Ca3CoAs4O14 (C2) / r²SCAN+U / bulk modulus B0 94 GPa
Cu5Sn4Bi2 (P-3m1) / r²SCAN+rVV10 (remark: with most of the surface rearranged) / average surface energy of the equilibrium crystal shape 0.64 J m-2 / percentage area of the main crystallographic form in the equilibrium habit 47 % / degree of flatness of the equilibrium particle shape 2.12 / elongation of the Wulff shape 1 / Wadell sphericity of the Wulff polyhedron 0.84 / formation energy of a 5-nanometer particle 0.152 eV per atom